Calculated properties

| Compound | Symmetry | Case | Theory | Remark | Result |
|---|---|---|---|---|---|
| Ba<sub>2</sub>Pd<sub>6</sub>BAs | #12 | neutral H interstitial defect, 30-atom cell | DFT (PBEsol) | - | D(E) averaged from about 0.4 eV below to about 0.4 eV above E<sub>F</sub> 0.488 states/eV per atom |
| Y4AgZn | P4/mmm | - | DFT (PBEsol) | - | minimum optical phonon frequency ω<sub>min</sub> at the Γ point (imaginary modes negative) 62.36 1/cm |
| MoPt(101) slab | #123 | 9.0 Å film | hybrid DFT (HSE06) | - | calculated E<sub>g</sub> 0.00 eV |
| Zr<sub>3</sub>GeO<sub>8</sub> | #121 | neutral Li interstitial defect, 24-atom cell, from the pure elements | DFT-LDA | doubtful: it includes the strain energy of another functional's geometry | formation energy E<sub>f</sub> 1.06 eV |
| Ca<sub>2</sub>MgCu<sub>2</sub> | #164 | Al atom occupying a Mg lattice site, 1 in 6 | hybrid DFT (HSE06) | - | D(E) averaged from about 0.4 eV below to about 0.4 eV above E<sub>F</sub> 0.564 states/eV per atom |
| NbVB(100) slab | #139 | 9.9 Å film | hybrid DFT (HSE06) | - | calculated E<sub>g</sub> 0.00 eV |
| BaMgCu<sub>2</sub> | #194 | - | DFT (r2SCAN) | - | D(E) averaged from about 0.4 eV below to about 0.4 eV above E<sub>F</sub> 0.500 states/eV per atom |
| nickel bismuthide(100) slab | #63 | 7.4 Å film | MS-PBEl | doubtful: it includes the strain energy of another functional's geometry | surface energy 0.87 J m⁻² |